Computed values

Formula & System & Method & Remark & Result \\
\hline
bare (0001)-oriented β-Si3N4 surface & F atom (in C2F3; bonded to C; F-C 1.31 Å) of reacted hexafluorobutadiene (split into C2F3 (on N and Si), C2F2 (on N and Si) and F (on Si)), coverage 0.67 per nm² & r2SCAN ΔSCF on r2SCAN+rVV10 geometries & not checked against measurements; the surface is metastable, as it has a lower form; other products may be lower & initial-state part of the F 1s shift (relative to F bonded to C in gaseous C4F6, F-C 1.35 Å) 1.83 eV \\
aminated m-HfO2(001) with 3.8 bridging NH2/nm² and 3.8 bridging OH/nm² & F atom (in F5Mo; bonded to Mo; F-Mo 1.87 Å) of reacted MoF6 (split into F5Mo (on O) and F (on Hf)), coverage 0.95 per nm² & r2SCAN ΔSCF on r2SCAN+rVV10 geometries & not checked against measurements; the surface is metastable, as it has a lower form; other products may be lower & initial-state contribution to the F 1s core-level shift relative to F bonded to Mo in gas-phase MoF6 -3.23 eV \\
hydroxylated wurtzite ZnO(0001), with 5.6 bridging OH per nm² & F atom (in ClF2; bonded to Cl, and to Zn of the surface) of reacted ClF3 (split into ClF2 (on O and Zn) and F (on Zn)), coverage 0.92 per nm² & r2SCAN ΔSCF on r2SCAN+rVV10 geometries & not checked against measurements; the slab has an unscreened polarization field; other products may be lower & ΔEIS(F 1s) relative to F bonded to Cl in gaseous ClF3, averaged over 3 such F atoms -3.56 eV \\
Ge(100)-(2×1) slab with one OH at the same end of every dimer in a row and one H at the opposite end & F atom (in F2N; bonded to N; one of 2 alike) of reacted NF3 (split into F2N (on Ge) and F (on Ge)), coverage 0.78 per nm² & r2SCAN ΔSCF on r2SCAN+rVV10 geometries & not checked against measurements; other products may be lower & initial-state contribution to the F 1s core-level shift relative to F bonded to N in gas-phase NF3 -1.10 eV \\